According to r2SCAN meta-GGA, Co2AlSn2 (P-3m1) (+2% biaxial strain in the (10-10) plane, other dimensions held) has a mean nearest-neighbour (NN) spacing of 2.552 Å, a d$_{min}$(Sn–first shell) of 2.575 Å and a longest Sn–neighbour distance in the first coordination sphere of 3.036 Å.
At the DFT-LDA level, the magnesium zinc platinum silicide MgZnPt$_3$Si (R3m) (remark: doubtful: it includes the strain energy of another functional's geometry) shows a ΔE$_f$ of -0.6 eV/atom.
According to DFT-LDA, the uranium iron silicide U$_2$Fe$_3$Si (P6$_3$/mmc) has a mean density of states in a window of roughly ±0.4 eV centred on E$_F$ of 1.482 states/eV per atom.
According to DFT (PBEsol), CsY2TlTe4 (P-6m2) has an electron band mass of 0.49 m0.